Computed values

Sc$_3$BPb (Pm-3m), shear strain of +4.5% between the [110] and [001] directions | LDA | density of states within about 0.2 eV of the Fermi energy: 0.283 states/eV per atom | strain energy: 7.889 meV per atom | τ: 2.931 GPa
InGa3N3Sb (P3m1) | LDA | density of states within about 0.2 eV of the Fermi energy: 0.150 states/eV per atom
NbTaPdTe$_6$, 2D form | PBE (remark: doubtful) | density of states within about 0.2 eV of the Fermi energy: 0.255 states/eV per atom
SnTaScAs (Pmmn) | PBEsol | density of states within about 0.2 eV of the Fermi energy: 0.594 states/eV per atom
Al$_5$Mg$_2$ (I4/mmm), constrained to the In$_2$Al$_5$ lattice | PBEsol | density of states within about 0.2 eV of the Fermi energy: 0.400 states/eV per atom
perovskite WNaO$_3$ | PBE+U (remark: doubtful) | density of states within about 0.2 eV of the Fermi energy: 0.203 states/eV per atom
NbTaP$_2$ (Pmm2) | LDA | density of states within about 0.2 eV of the Fermi energy: 0.197 states/eV per atom
fcc palladium, external pressure of 7.5 GPa | RPBE+SOC | density of states within about 0.2 eV of the Fermi energy: 1.965 states/eV per atom | mean carrier speed at the Fermi energy: 3.009 10⁵ m/s
Nb$_2$SnBaO$_6$ (P4/mmm), external pressure of 10 GPa | r2SCAN | density of states within about 0.2 eV of the Fermi energy: 0.293 states/eV per atom
CuAgLa$_2$Si$_2$ (P-6m2), ε = +1.6% along [0001], all other strain components zero | LDA | density of states within about 0.2 eV of the Fermi energy: 0.680 states/eV per atom
PtTiS$_2$Se$_2$ (P-3m1) | LDA | density of states within about 0.2 eV of the Fermi energy: 0.246 states/eV per atom
Pd$_6$TaSc (P4/mmm), ε = +4.5% along [001], all other strain components zero | PW91 (remark: doubtful) | density of states within about 0.2 eV of the Fermi energy: 0.253 states/eV per atom